Q: What does HSE06+D3(BJ) give for ordered Mo0.75W0.25Te2 in Pm?
A: The atomic volume is 23.3 Å³ per atom.

Task: estimate the GGA-PBEsol result for ordered Sn0.5Si0.5O2 in Cc.
Answer: atomic volume 16.6 Å³ per atom

Task: estimate the GGA-PBEsol result for Cd3SSeTe in Cc.
Answer: atomic volume 28.7 Å³ per atom

Task: estimate the GGA-PBEsol result for ordered VNi4Al0.5Ga0.5 in P-1 (remark: doubtful: it relaxed to a cell whose proportions differ from the given one's by over 8%).
Answer: atomic volume 11.1 Å³ per atom

Task: estimate the r2SCAN+D3(BJ) result for Ti2TaSi5Ge in P1.
Answer: atomic volume 14.1 Å³ per atom

Q: What does PET-OMAD-S (machine-learned potential) give for Hf2RuSi2 in C2/m?
A: The atomic volume is 16.2 Å³ per atom.

Task: estimate the r²SCAN result for TaPt intermetallic in P4/mmm.
Answer: atomic volume 16.1 Å³ per atom

Task: estimate the GGA-PBEsol result for cobalt nickel boride (Co3NiB4) in Cm.
Answer: atomic volume 7.6 Å³ per atom

Task: estimate the HSE result for CsSrSb in P4/nmm.
Answer: atomic volume 48.4 Å³ per atom

Q: What does GGA-PBEsol give for NaTiAlTaO6 in R3?
A: The atomic volume is 11.5 Å³ per atom.

Task: estimate the vdW-DF2 result for V4Cr4Mo intermetallic in Cm.
Answer: atomic volume 13.4 Å³ per atom

Q: What does r²SCAN give for barium osmium hydride (Ba2OsH6) in Fm-3m?
A: The atomic volume is 14.5 Å³ per atom.

Task: estimate the PET-OMat-S (machine-learned potential) result for Nb8Pt intermetallic in Fmmm.
Answer: atomic volume 17.9 Å³ per atom

Task: estimate the LAK result for Mg3Te2Se in Immm.
Answer: atomic volume 25.0 Å³ per atom

Q: What does r²SCAN give for Ta5Rh4Pt intermetallic in P4/mmm?
A: The atomic volume is 15.7 Å³ per atom.

Task: estimate the rev-vdW-DF2 result for titanium triselenide in P21/m.
Answer: atomic volume 21.4 Å³ per atom